Calculated properties

According to HISS, Cs$_2$GeCl$_5$Br [I4mm, No. 107] (+1.6% uniaxial deformation along [110]) has a computed band gap of 3.85 eV.
According to DFT-PBEsol, TaMo2SiC4 [P3m1] has a lowest optical phonon at the zone centre (negative if imaginary) of 91.55 cm⁻¹.
At the DFT-PBEsol level, YMgRh$_2$Ge$_2$ [P$\bar{3}$m1, No. 164] shows an energy of formation of -0.81 eV per atom.
According to DFT-r2SCAN, CsNbO$_3$ [R3m, No. 160] (remark: doubtful) has a hole mass (harmonic mean over directions) of 2.178 m_e.
According to PET-MAD-S 1.6 (machine-learned potential), InGa$_4$As$_4$P [Imm2, No. 44] has a volume of 23.3 Å³ per atom.
At the r²SCAN+D3(BJ) level, HfTi$_2$Se$_6$ [R$\bar{3}$, No. 148] (remark: without LO-TO splitting) shows a top optical phonon of 280 cm⁻¹.
At the DFT-PBEsol level, BaMgIn$_3$ [I$\bar{4}$m2, No. 119] (biaxial ε$_∥$ = +1%, (001) plane) (remark: without LO-TO splitting) shows a top optical phonon of 194 cm⁻¹.
According to HSE06+D3(BJ), In$_2$Ga$_4$Te$_3$SSe$_2$ [Cm, No. 8] has a computed band gap of 1.83 eV.